Simulation summary

Task: estimate the HSE06 on r2SCAN geometries result for an O atom (bonded to 1 In, 1 Ga and 1 Zn; 3.65 Å from the defect) at an O vacancy holding two H (charge 0; as two H on metals; the missing O was bonded to 2 In, 1 Ga and 1 Zn; nearest metals Ga at 1.8 Å, In at 2.2 Å, In at 2.3 Å, Zn at 2.3 Å and In at 3.6 Å) in amorphous InGaZnO4 quenched at 270 K/ps (remark: such values missed their lab check; a learned potential made the glass).
Answer: quadrupole coupling C_Q of ¹⁷O 4.09 MHz